Simulation summary

Sm2Te3 (samarium(III) telluride) (#62) by r²SCAN -> shear modulus μ 28 GPa, Young's modulus (Y) 72 GPa
MgHf3N4 (Pm-3m), compare: mixture by RPBE -> RPBE equilibrium volume 11.68 Å^3/atom, RPBE enthalpy of formation ΔH_f at 0 K -1.400 eV per atom
normal spinel magnesium indium sulfide, neutral In vacancy (V_In), In-rich by r²SCAN -> energy of formation 5.46 eV
ZrTi2N4 (#63) by r²SCAN -> density 5.56 g/cm³, energy relative to competing phases 12 meV per atom, E_coh 6.61 eV per atom, N(E_F) 0.06 per eV per atom
BaBe2Si2O7 (#31) by r²SCAN0 -> calculated energy band gap 9.00 eV
Zr4Cu3 (I4/mmm) by r²SCAN -> density 7.24 g/cm³, energy relative to competing phases 29 meV per atom, E_coh 5.03 eV per atom, N(E_F) 0.65 per eV per atom
pyrochlore Pr2Hf2O7 by HSE (remark: 4f levels left out) -> calculated energy band gap 5.67 eV
ZrReSi (Pnma) by r²SCAN -> cell volume per atom 16.4 Å^3/atom
Ti7RuSi8O28 (#1) by r²SCAN+U -> K_0 174 GPa
SrLaFeO4 (I4mm) by HSE -> calculated direct band gap 3.62 eV, density 6.10 g/cm³, energy relative to competing phases 15 meV per atom
MnVTe3 (P21/m) by r²SCAN+rVV10 -> calculated energy band gap 0.00 eV
Ca5Ac2 (I4/mmm), (107) surface by r²SCAN -> surface energy per unit area 0.55 J/m2
CdIn4P4S (#160) by HSE -> calculated energy band gap 1.30 eV
Nb3Se2 (#139) by vdW-DF3-opt2 -> calculated energy band gap 0.00 eV
MoBe8Sn4Si3P16 (I-4) by HSEsol -> cell volume per atom 18.0 Å^3/atom
MnAl2 (#71) by r²SCAN -> magnetic moment 0.00 μB per atom